Simulation summary

crystal & case & theory & WBI(Si–Br_leaving) & intrinsic atomic orbital partial charge on the central silicon atom [e] & IAO charge q(Br) of the leaving atom [e] \\
\hline
the first transition state in the aqueous cleavage of the Si-Br bond of Si(SiH3)3-Br (a cluster model of silicon after a halogen's etch) by acid hydrolysis with H3O⁺ & 2 further explicit waters, etchant at 1 mol/L, associative path; at this point: Si-O forms & ωB97M-V/SMD//B3LYP-D4 & 0.83 & 0.13 & -0.31 \\